First-principles data

Formula & Symmetry & System & Method & Result \\
\hline
LaAg2 & Imma, No. 74 & - & DFT-r2SCAN & net spin moment 0.00 μB/atom \\
Ta2V2C3 & R-3m & (10-14) surface & DFT-r2SCAN & surface energy σ 2.43 J/m^2 \\
Mg2IrGa3 & Cmcm & (100) surface & DFT-r2SCAN & work function φ 4.34 eV \\
Sc17B36Te & R-3m, No. 166 & - & DFT-r2SCAN & net spin moment 0.00 μB/atom \\
La16Pd15GeSb32 & I-42m & - & r2SCAN+rVV10 & ρ 7.90 g/cm3; signed distance to the hull of all other phases (positive above) 18 meV per atom; E_coh per atom 4.53 eV/atom; Fermi-level density of states 0.56 per eV per atom \\
Ti4C3P & R-3m, No. 166 & - & DFT-r2SCAN & rigidity modulus 157 GPa; tensile modulus 380 GPa \\
SrAlSiN3 & Pmn2_1, No. 31 & - & r2SCAN+rVV10 & net spin moment 0.00 μB/atom \\
AgPN2 & I-42d, No. 122 & (100)-oriented surface & r2SCAN+rVV10 & VBM depth below vacuum 5.55 eV \\
SrCa26(O2)27 & I4/mmm & - & DFT-r2SCAN & net spin moment 0.00 μB/atom \\
Hf2ZrN4 & Fd-3m & (310) surface & DFT-r2SCAN & surface energy σ 1.63 J/m^2 \\
phosphorus tetroxide & C2/c, No. 15 & (201)-oriented surface & r2SCAN+rVV10 & surface energy σ 0.26 J/m^2 \\
fcc copper & - & - & r2SCAN+D4 & formation energy from the elements 0.00 eV/atom \\
Zr2Zn3Al & Pmm2, No. 25 & - & DFT-r2SCAN & rigidity modulus 84 GPa; tensile modulus 203 GPa \\
Na3ZnF6 & P2_1/c, No. 14 & - & r2SCAN+rVV10 & mean atomic volume 12.0 Å3/atom \\
LaPd & Cmcm & - & DFT-r2SCAN & mean atomic volume 25.6 Å3/atom \\
In16BiAs15 & I-43m & - & r2SCAN+rVV10 & rigidity modulus 27 GPa; tensile modulus 71 GPa \\
Sr2ZnMoO6 & P2_1/c, No. 14 & carriers: electrons & HSE06 with spin-orbit coupling where it matters, at 300 K & m*_DOS,e (HSE06) 3.22 m0 \\
La15Ni8O32 & Cm & interstitial Ga & DFT-r2SCAN & change in cell volume induced by one extra gallium atom 21.4 Å^3; M_tot(host cell + one Ga atom) − M_tot(host cell) 3 μB \\
aluminum niobate & I4_1md, No. 109 & - & DFT-r2SCAN & formation energy from the elements -3.03 eV/atom \\
In2Ga4O9 & P-3c1 & - & DFT-HSE06 & calculated direct band gap 3.78 eV \\
Ca5Si3 & I4/mcm & - & DFT-PBEsol & rigidity modulus 29 GPa; tensile modulus 71 GPa \\
InGaO2 & R-3m & - & r2SCAN+rVV10 & net spin moment 0.00 μB/atom \\
Ti16Fe15Ge & Fm-3m & - & DFT-r2SCAN & ρ 6.38 g/cm3; signed distance to the hull of all other phases (positive above) 34 meV per atom; E_coh per atom 4.89 eV/atom; Fermi-level density of states 0.68 per eV per atom \\
TiNb2C2 & C2/c, No. 15 & - & DFT-r2SCAN & incompressibility 211 GPa \\